Task: estimate the r2SCAN meta-GGA result for the (110) surface of TaSe4 (P4/mcc) (16.7 Å film).
Answer: average distance from each atom to its closest neighbor 2.521 angstrom, distance between the top and bottom atomic planes of the slab 16.50 angstrom and smallest interatomic separation 2.336 angstrom

Task: estimate the r2SCAN+D4 result for a neutral missing As atom (site 3 of 5) in monoclinic AlGa5PAs5 (Cm) (relative to the pure elements, supercell of 36 atoms) (remark: doubtful: it includes the strain energy of another functional's geometry).
Answer: E_form 4.0 eV

Q: What does HSE06 hybrid DFT give for the (001) surface plane of cubic TaGe (P213) (slab thickness = 12.7 Å)?
A: The work function φ is 4.2 eV.

Task: estimate the HSE06 hybrid DFT result for the (110) surface plane of cubic AlMo2Ti (F-43m) (slab thickness = 8.8 Å) (remark: doubtful: it includes the strain energy of another functional's geometry).
Answer: γ_surf 2.3 J m⁻²

Task: estimate the DFT (PBEsol) result for tetragonal PdMoV2 (P4/mmm).
Answer: D(E) averaged from about 0.2 eV below to about 0.2 eV above EF 1.133 states/eV per atom, average vF 2.867 10⁵ m/s, VRH shear modulus G 72.81 GPa, Hill-averaged Young's modulus 196.7 GPa, C11 328.5 GPa and C12 182.1 GPa

Task: estimate the vdW-DF-cx result for a neutral native Au interstitial in tetragonal Al3InAu2 (P-4m2) (relative to the pure elements, supercell of 24 atoms) (remark: doubtful: it includes the strain energy of another functional's geometry).
Answer: E_form 0.7 eV

Q: What does r2SCAN meta-GGA give for Y replacing Ba in monoclinic barium titanate (P21/m) (1 in every 6 substituted)?
A: The energy of substitution is 0.2 eV.

Task: estimate the r2SCAN+rVV10 result for a freestanding sheet of monoclinic PtSnSSe3 (Cm) (thickness of 2 layers) (remark: doubtful).
Answer: electron affinity 5.1 eV

Q: What does HSE06 hybrid DFT give for a neutral C interstitial in Pd5CuSe8 (I-4m2) (28-atom cell, from the pure elements) (remark: doubtful: it includes the strain energy of another functional's geometry)?
A: The E_form is 3.8 eV.

Task: estimate the r2SCAN+D3(BJ) result for P substituting for S (1-fold site) in BiSbOS2 (P4/nmm) (25% P).
Answer: a-axis lattice constant 3.857 angstrom, unit cell dimension c 14.04 angstrom, average distance from the dopant site to its nearest neighbor 2.438 angstrom and relative change in volume per atom 0.730 %

Q: What does r2SCAN+SOC give for rhombohedral WTa3 (R-3m)?
A: The D(E) averaged from about 0.2 eV below to about 0.2 eV above EF is 1.032 states/eV per atom and the average vF is 5.623 10⁵ m/s.

Task: estimate the DFT-LDA result for W replacing vanadium in A15 V3As (1 in every 24 substituted).
Answer: computed HOMO-LUMO energy gap ΔEHL 0.000 eV